Computed values

amorphous-Al₂O₃/bixbyite-In₂O₃(001) stack, O vacancy with added Cl (charge +1; 2.5 Å into the bixbyite In2O3 from the interface; nearest its centre are Cl at 0.0 Å, In at 2.4 Å and In at 2.5 Å) in a stack
functional: PBEsol on HSE06 geometries
remark: atoms' shifts narrowly missed their lab check; one small model of the interface; includes a wider rearrangement of the stack
defect-induced O 1s XPS binding energy shift in the initial-state approximation, averaged over the 3 atoms forming the lower-valued of 2 sets located 3.1 Å from the center of the defect: 0.21 eV
defect-induced chemical shift of the oxygen 1s binding energy (initial state, one atom, higher-valued of 2 environments at 3.1 Å from the defect centre): 0.27 eV
defect-induced O 1s BE shift in the initial-state approximation (one atom, 3.3 Å from the defect center): 0.17 eV
defect-induced O 1s BE shift in the initial-state approximation (one atom, 3.4 Å from the defect center): 0.17 eV
defect-induced In 3d XPS binding energy shift in the initial-state approximation, averaged over the 2 atoms forming the lower-valued of 2 sets located 3.6 Å from the center of the defect: 0.28 eV
defect-induced chemical shift of the indium 3d binding energy (initial state, one atom, higher-valued of 2 environments at 3.6 Å from the defect centre): 0.36 eV